{"compound": "Ca2AuN", "space_group": "#63", "method": "DFT-r2SCAN", "shortest Ca–N bond length [Å]": 2.39, "shortest Au–Au distance [Å]": 2.86}
{"compound": "CrTeSe", "space_group": "C2/m", "method": "r²SCAN+rVV10", "shortest Cr–Se bond length [Å]": 2.50, "shortest Cr–Te bond length [Å]": 2.68}
{"compound": "TlSrSeCl", "space_group": "#160", "method": "r²SCAN+rVV10", "shortest Sr–Cl bond length [Å]": 2.94, "shortest Sr–Se bond length [Å]": 3.05, "shortest Tl–Se bond length [Å]": 3.10}
{"compound": "Ca2Ni", "space_group": "#12", "method": "r²SCAN+rVV10", "shortest Ni–Ni distance [Å]": 2.32, "shortest Ca–Ni bond length [Å]": 2.85}
{"compound": "monoclinic Sr2SiO4", "method": "DFT-r2SCAN", "shortest Si–O bond length [Å]": 1.62, "shortest Sr–O bond length [Å]": 2.40}
{"compound": "Sc2WO6", "space_group": "P42/mnm", "method": "DFT-r2SCAN", "shortest W–O bond length [Å]": 1.92, "shortest Sc–O bond length [Å]": 2.09}
{"compound": "Nd2BiO2", "space_group": "#139", "method": "DFT-r2SCAN", "shortest Nd–O bond length [Å]": 2.33, "shortest Nd–Bi bond length [Å]": 3.66}
{"compound": "phenacite-type Ge3N4", "method": "DFT-r2SCAN", "shortest Ge–N bond length [Å]": 1.83}
{"compound": "dolomite-type SrSn(BO3)2", "method": "DFT-r2SCAN", "shortest B–O bond length [Å]": 1.38, "shortest Sn–O bond length [Å]": 2.06, "shortest Sr–O bond length [Å]": 2.54}
{"compound": "TiGe2O6", "space_group": "#15", "method": "DFT-r2SCAN", "shortest Ge–O bond length [Å]": 1.73, "shortest Ti–O bond length [Å]": 1.82}
{"compound": "triclinic CaSi2O5", "method": "DFT-r2SCAN", "shortest Si–O bond length [Å]": 1.60, "shortest Ca–O bond length [Å]": 2.30}
{"compound": "ordered BeGe0.5Si0.5P2", "space_group": "#82", "method": "DFT-r2SCAN", "shortest Be–P bond length [Å]": 2.17, "shortest Si–P bond length [Å]": 2.26, "shortest Ge–P bond length [Å]": 2.32}
{"compound": "PbHg2Cl6", "space_group": "#2", "method": "r²SCAN+rVV10", "shortest Hg–Cl bond length [Å]": 2.35, "shortest Pb–Cl bond length [Å]": 2.85}
{"compound": "Bi2OSCl2", "space_group": "#26", "method": "r²SCAN+rVV10", "shortest Bi–O bond length [Å]": 2.18, "shortest Bi–S bond length [Å]": 2.64, "shortest Bi–Cl bond length [Å]": 2.82}
{"compound": "MnRhBi3", "space_group": "#65", "method": "r²SCAN+rVV10", "shortest Mn–Rh bond length [Å]": 2.67, "shortest Rh–Bi bond length [Å]": 2.81}
{"compound": "ordered Hf0.25Zr0.75O2", "space_group": "#121", "method": "DFT-r2SCAN", "shortest Hf–O bond length [Å]": 2.06, "shortest Zr–O bond length [Å]": 2.07}